First-principles data

formula  symmetry  method  result
MoW$_{2}$Ta$_{3}$  P3m1, trigonal  r2SCAN meta-GGA  DOS within ~0.2 eV of E$_{F}$ 0.768 states/eV per atom; direction-averaged Drude plasma frequency 7.205 eV; intraband plasma energy for polarisation parallel to the basal plane 7.349 eV; unscreened plasma frequency along c 6.908 eV; bulk resistivity × MFP, directional mean 7.057 10⁻¹⁶ Ω m²; product of resistivity and electron mean free path in the ab plane 6.754 10⁻¹⁶ Ω m²
CuZnV$_{3}$  I4mm, tetragonal  DFT (PBEsol)  DOS within ~0.2 eV of E$_{F}$ 0.693 states/eV per atom; Voigt–Reuss–Hill shear modulus 59.77 GPa; Young's modulus (Voigt–Reuss–Hill average) 160.5 GPa; C$_{11}$ 243.9 GPa; C$_{12}$ 157.5 GPa; C$_{13}$ 124.4 GPa